Q: What does DD-PBE0 on HSE06 geometries give for the Nb–Y complex (Nb_Hf–Y_Hf) in monoclinic hafnium(IV) oxide (charge +1, spin 1/2, about C1 symmetry, nucleus: O with 3 Hf at 2.03 to 2.16 Å, 2.74 Å from the atom with the most spin)?
A: The Fermi contact hyperfine coupling a_iso of ¹⁷O is -10.0 MHz, the ¹⁷O dipolar hyperfine coupling T (A∥ = a_iso + 2T) is -11.1 MHz, the eQV_zz/h at the ¹⁷O nucleus is -1.36 MHz and the net unpaired spin inside the atomic Voronoi polyhedron is 0.064 electrons.